Computed values

* bare buckled-dimer Ge(100)-p(2×2) vs a-SiO<sub>2</sub> (4.1 OH/nm²), initial uptake of PCl3 with no inhibitor, precursor at 10 Pa: transition-state theory on rev-vdW-DF2//r2SCAN+rVV10 (no better than guessing on published processes) (remark: this method missed its lab check on sticking probabilities; first steps on ideal surfaces, not a film's selectivity; one patch of a glass that a learned potential made; the limits are for a further step that takes 1 s or no time; the slab has a lower form; this approach missed its lab check on selectivity; uptake on bare Ge may be too low) lower-limit uptake-rate ratio of bare germanium to SiO<sub>2</sub> at 400 °C (log10 scale) 7.3, lower-limit uptake-rate ratio of bare germanium to SiO<sub>2</sub> at 500 °C (log10 scale) 4.8, lower-limit uptake-rate ratio of bare germanium to SiO<sub>2</sub> at 600 °C (log10 scale) 2.8, upper bound on log₁₀[r<sub>uptake</sub>(bare Ge)/r<sub>uptake</sub>(SiO<sub>2</sub>)] at T = 400 °C 9.2, upper bound on log₁₀[r<sub>uptake</sub>(bare Ge)/r<sub>uptake</sub>(SiO<sub>2</sub>)] at T = 500 °C 8.1, upper bound on log₁₀[r<sub>uptake</sub>(bare Ge)/r<sub>uptake</sub>(SiO<sub>2</sub>)] at T = 600 °C 7.2